At the r²SCAN level, Mg2HfZrN4 in P2/m shows a rms displacement along one axis at 0 K (Mg) of 0.052 Å, a rms displacement along one axis at 0 K (Hf) of 0.027 Å, a rms displacement along one axis at 0 K (Zr) of 0.032 Å and a rms displacement along one axis at 0 K (N) of 0.051 Å.
At the r²SCAN level, Y2ZrS5 in Pnma shows a rms displacement along one axis at 0 K (Y) of 0.040 Å, a rms displacement along one axis at 0 K (Zr) of 0.037 Å and a rms displacement along one axis at 0 K (S) of 0.049 Å.
At the r²SCAN level, shandite-type Co₃InSnS₂ shows a rms displacement along one axis at 0 K (Co) of 0.040 Å, a rms displacement along one axis at 0 K (In) of 0.039 Å, a rms displacement along one axis at 0 K (Sn) of 0.039 Å and a rms displacement along one axis at 0 K (S) of 0.045 Å.
At the r²SCAN level, cubic scandium oxide in Ia-3, No. 206 shows a rms displacement along one axis at 0 K (Sc) of 0.039 Å and a rms displacement along one axis at 0 K (O) of 0.052 Å.
According to r2SCAN+U, Sr₄MnF₁₀ in I4/m, No. 87 has a rms displacement along one axis at 0 K (Sr) of 0.039 Å, a rms displacement along one axis at 0 K (Mn) of 0.049 Å and a rms displacement along one axis at 0 K (F) of 0.066 Å.
At the r²SCAN level, skutterudite rhodium triantimonide shows a rms displacement along one axis at 0 K (Rh) of 0.032 Å and a rms displacement along one axis at 0 K (Sb) of 0.034 Å.
According to r2SCAN+rVV10, LaCuSe2 in P21/c has a rms displacement along one axis at 0 K (La) of 0.040 Å, a rms displacement along one axis at 0 K (Cu) of 0.054 Å and a rms displacement along one axis at 0 K (Se) of 0.045 Å.
At the r²SCAN level, LaIr₂Ge₂ in P4/nmm, No. 129 shows a rms displacement along one axis at 0 K (La) of 0.036 Å, a rms displacement along one axis at 0 K (Ir) of 0.031 Å and a rms displacement along one axis at 0 K (Ge) of 0.038 Å.
At the r²SCAN level, BaNd2Sc2O7 in P42/mnm shows a rms displacement along one axis at 0 K (Ba) of 0.037 Å, a rms displacement along one axis at 0 K (Nd) of 0.031 Å, a rms displacement along one axis at 0 K (Sc) of 0.039 Å and a rms displacement along one axis at 0 K (O) of 0.059 Å.
According to r²SCAN, CaCuMg₃₀O₃₂ in P4/mmm, No. 123 has a rms displacement along one axis at 0 K (Ca) of 0.039 Å, a rms displacement along one axis at 0 K (Cu) of 0.038 Å, a rms displacement along one axis at 0 K (Mg) of 0.047 Å and a rms displacement along one axis at 0 K (O) of 0.051 Å.
According to r2SCAN+U, manganese aluminate (MnAl₂O₄) in Imma, No. 74 has a rms displacement along one axis at 0 K (Mn) of 0.040 Å, a rms displacement along one axis at 0 K (Al) of 0.043 Å and a rms displacement along one axis at 0 K (O) of 0.051 Å.
According to r2SCAN+rVV10, SrThP₂S₈ in P4₂/mbc, No. 135 has a rms displacement along one axis at 0 K (Sr) of 0.048 Å, a rms displacement along one axis at 0 K (Th) of 0.033 Å, a rms displacement along one axis at 0 K (P) of 0.048 Å and a rms displacement along one axis at 0 K (S) of 0.057 Å.
According to r²SCAN, AgCu₃F₇ in P-1, No. 2 has a rms displacement along one axis at 0 K (Ag) of 0.048 Å, a rms displacement along one axis at 0 K (Cu) of 0.048 Å and a rms displacement along one axis at 0 K (F) of 0.066 Å.
At the r²SCAN level, Ca₂YNbO₆ in P2₁/c, No. 14 shows a rms displacement along one axis at 0 K (Ca) of 0.050 Å, a rms displacement along one axis at 0 K (Y) of 0.035 Å, a rms displacement along one axis at 0 K (Nb) of 0.032 Å and a rms displacement along one axis at 0 K (O) of 0.059 Å.
According to r²SCAN, AgMgF₆ in P-1, No. 2 has a rms displacement along one axis at 0 K (Ag) of 0.035 Å, a rms displacement along one axis at 0 K (Mg) of 0.054 Å and a rms displacement along one axis at 0 K (F) of 0.066 Å.
According to r²SCAN, wurtzite boron arsenide in P6₃mc, No. 186 has a rms displacement along one axis at 0 K (B) of 0.053 Å and a rms displacement along one axis at 0 K (As) of 0.033 Å.
According to r2SCAN+U, Rb₂NaVOF₅ in I4mm, No. 107 has a rms displacement along one axis at 0 K (Rb) of 0.049 Å, a rms displacement along one axis at 0 K (Na) of 0.062 Å, a rms displacement along one axis at 0 K (V) of 0.040 Å, a rms displacement along one axis at 0 K (O) of 0.065 Å and a rms displacement along one axis at 0 K (F) of 0.067 Å.
According to r²SCAN, MoRu3 in P63/mmc has a rms displacement along one axis at 0 K (Mo) of 0.033 Å and a rms displacement along one axis at 0 K (Ru) of 0.031 Å.
According to r²SCAN, Sr₅Ag₂O₈ in I4/mmm, No. 139 has a rms displacement along one axis at 0 K (Ag) of 0.034 Å, a rms displacement along one axis at 0 K (Sr) of 0.041 Å and a rms displacement along one axis at 0 K (O) of 0.059 Å.
According to r²SCAN, LiSr2SiO4F in P21/m has a rms displacement along one axis at 0 K (Li) of 0.082 Å, a rms displacement along one axis at 0 K (Sr) of 0.041 Å, a rms displacement along one axis at 0 K (Si) of 0.041 Å, a rms displacement along one axis at 0 K (O) of 0.064 Å and a rms displacement along one axis at 0 K (F) of 0.066 Å.
At the r²SCAN level, ZnS2 in Pa-3 shows a rms displacement along one axis at 0 K (Zn) of 0.051 Å and a rms displacement along one axis at 0 K (S) of 0.049 Å.
According to r²SCAN, orthorhombic platinum monogermanide has a rms displacement along one axis at 0 K (Pt) of 0.032 Å and a rms displacement along one axis at 0 K (Ge) of 0.039 Å.
At the r²SCAN level, SrNiGe2 in Cmcm shows a rms displacement along one axis at 0 K (Sr) of 0.041 Å, a rms displacement along one axis at 0 K (Ni) of 0.045 Å and a rms displacement along one axis at 0 K (Ge) of 0.043 Å.
According to r2SCAN+U, Nd3FeO6 in Cmc21 has a rms displacement along one axis at 0 K (Nd) of 0.032 Å, a rms displacement along one axis at 0 K (Fe) of 0.039 Å and a rms displacement along one axis at 0 K (O) of 0.057 Å.
At the r2SCAN+rVV10 level, BaTm₂S₄ in Pnma, No. 62 shows a rms displacement along one axis at 0 K (Ba) of 0.038 Å, a rms displacement along one axis at 0 K (Tm) of 0.034 Å and a rms displacement along one axis at 0 K (S) of 0.051 Å.
According to r²SCAN, Sc₆WO₁₂ in R-3, No. 148 has a rms displacement along one axis at 0 K (Sc) of 0.042 Å, a rms displacement along one axis at 0 K (W) of 0.026 Å and a rms displacement along one axis at 0 K (O) of 0.055 Å.
According to r²SCAN, Ca₂RuSbO₆ in P2₁/c, No. 14 has a rms displacement along one axis at 0 K (Ca) of 0.047 Å, a rms displacement along one axis at 0 K (Ru) of 0.030 Å, a rms displacement along one axis at 0 K (Sb) of 0.028 Å and a rms displacement along one axis at 0 K (O) of 0.056 Å.
At the r²SCAN level, RbF·H2O in Pnma shows a rms displacement along one axis at 0 K (Rb) of 0.056 Å, a rms displacement along one axis at 0 K (O) of 0.092 Å, a rms displacement along one axis at 0 K (H) of 0.133 Å and a rms displacement along one axis at 0 K (F) of 0.079 Å.
At the r2SCAN+U level, CoVO₄ in C2/m, No. 12 shows a rms displacement along one axis at 0 K (Co) of 0.032 Å, a rms displacement along one axis at 0 K (V) of 0.035 Å and a rms displacement along one axis at 0 K (O) of 0.053 Å.
At the r2SCAN+U level, Sr₃Ni₂O₆ in R-3c, No. 167 shows a rms displacement along one axis at 0 K (Sr) of 0.037 Å, a rms displacement along one axis at 0 K (Ni) of 0.038 Å and a rms displacement along one axis at 0 K (O) of 0.055 Å.
According to r2SCAN+rVV10, sulvanite-type Cu₃NbTe₄ has a rms displacement along one axis at 0 K (Cu) of 0.049 Å, a rms displacement along one axis at 0 K (Nb) of 0.035 Å and a rms displacement along one axis at 0 K (Te) of 0.038 Å.
According to r²SCAN, KNaThF₆ in P-3, No. 147 has a rms displacement along one axis at 0 K (K) of 0.059 Å, a rms displacement along one axis at 0 K (Na) of 0.071 Å, a rms displacement along one axis at 0 K (Th) of 0.029 Å and a rms displacement along one axis at 0 K (F) of 0.066 Å.